{"formula": "La2TiIr3Si4", "sg": "P-4m2", "xc": "r2SCAN", "mean net atomic charge of La from Bader analysis [e]": 1.58, "mean net atomic charge of Ti from Bader analysis [e]": 1.30, "mean net atomic charge of Ir from Bader analysis [e]": -1.89, "mean net atomic charge of Si from Bader analysis [e]": 0.31}
{"formula": "Y2ScInC", "sg": "P4/mmm", "xc": "r2SCAN", "mean net atomic charge of Y from Bader analysis [e]": 1.61, "mean net atomic charge of Sc from Bader analysis [e]": 1.52, "mean net atomic charge of In from Bader analysis [e]": -2.35, "mean net atomic charge of C from Bader analysis [e]": -2.40}
{"formula": "ordered In0.75Ga0.25", "sg": "Pmmn, #59", "xc": "r2SCAN", "mean net atomic charge of In from Bader analysis [e]": 0.10, "mean net atomic charge of Ga from Bader analysis [e]": -0.31}
{"formula": "Ti2OF5", "sg": "P3221, #154", "xc": "r2SCAN+U", "mean net atomic charge of Ti from Bader analysis [e]": 2.37, "mean net atomic charge of O from Bader analysis [e]": -1.05, "mean net atomic charge of F from Bader analysis [e]": -0.74}
{"formula": "Sr4Nb2O9", "sg": "P-1, #2", "xc": "r2SCAN", "mean net atomic charge of Sr from Bader analysis [e]": 1.61, "mean net atomic charge of Nb from Bader analysis [e]": 2.82, "mean net atomic charge of O from Bader analysis [e]": -1.34}
{"formula": "silver yttrium double molybdate", "sg": "I-4m2, #119", "xc": "r2SCAN", "mean net atomic charge of Ag from Bader analysis [e]": 0.80, "mean net atomic charge of Y from Bader analysis [e]": 2.34, "mean net atomic charge of Mo from Bader analysis [e]": 2.70, "mean net atomic charge of O from Bader analysis [e]": -1.07}
{"formula": "CsMg2Zn2P3", "sg": "Pmmm, #47", "xc": "r2SCAN", "mean net atomic charge of Cs from Bader analysis [e]": 0.78, "mean net atomic charge of Mg from Bader analysis [e]": 1.63, "mean net atomic charge of Zn from Bader analysis [e]": 0.49, "mean net atomic charge of P from Bader analysis [e]": -1.68}
{"formula": "VMoRhPt", "sg": "Pmmm", "xc": "r2SCAN", "mean net atomic charge of V from Bader analysis [e]": 1.13, "mean net atomic charge of Mo from Bader analysis [e]": 0.65, "mean net atomic charge of Rh from Bader analysis [e]": -0.62, "mean net atomic charge of Pt from Bader analysis [e]": -1.16}
{"formula": "Pd5AgAu12", "sg": "C2/m, #12", "xc": "r2SCAN", "mean net atomic charge of Pd from Bader analysis [e]": 0.07, "mean net atomic charge of Ag from Bader analysis [e]": 0.30, "mean net atomic charge of Au from Bader analysis [e]": -0.05}
{"formula": "LaPt3Cu2", "sg": "P6/mmm, #191", "xc": "r2SCAN", "mean net atomic charge of La from Bader analysis [e]": 1.75, "mean net atomic charge of Pt from Bader analysis [e]": -0.69, "mean net atomic charge of Cu from Bader analysis [e]": 0.16}
{"formula": "Cs2CeNdS4", "sg": "P-3m1", "xc": "r2SCAN+rVV10", "mean net atomic charge of Cs from Bader analysis [e]": 0.78, "mean net atomic charge of Ce from Bader analysis [e]": 1.89, "mean net atomic charge of Nd from Bader analysis [e]": 1.97, "mean net atomic charge of S from Bader analysis [e]": -1.36}
{"formula": "Pd6SnB2", "sg": "C2/m, #12", "xc": "r2SCAN", "mean net atomic charge of Pd from Bader analysis [e]": -0.20, "mean net atomic charge of Sn from Bader analysis [e]": 0.67, "mean net atomic charge of B from Bader analysis [e]": 0.27}
{"formula": "Y2Pt9In", "sg": "P4/mmm, #123", "xc": "r2SCAN", "mean net atomic charge of Y from Bader analysis [e]": 1.80, "mean net atomic charge of Pt from Bader analysis [e]": -0.53, "mean net atomic charge of In from Bader analysis [e]": 1.13}
{"formula": "ordered Zr1.5Ti0.5Cu", "sg": "P4mm, #99", "xc": "r2SCAN", "mean net atomic charge of Zr from Bader analysis [e]": 0.63, "mean net atomic charge of Ti from Bader analysis [e]": 0.83, "mean net atomic charge of Cu from Bader analysis [e]": -1.25}
{"formula": "SrMg2Sn2O7", "sg": "I4/mmm, #139", "xc": "r2SCAN", "mean net atomic charge of Sr from Bader analysis [e]": 1.66, "mean net atomic charge of Mg from Bader analysis [e]": 1.75, "mean net atomic charge of Sn from Bader analysis [e]": 2.60, "mean net atomic charge of O from Bader analysis [e]": -1.48}
{"formula": "Ta6Cr5Mn", "sg": "Immm, #71", "xc": "r2SCAN", "mean net atomic charge of Ta from Bader analysis [e]": 0.38, "mean net atomic charge of Cr from Bader analysis [e]": -0.29, "mean net atomic charge of Mn from Bader analysis [e]": -0.78}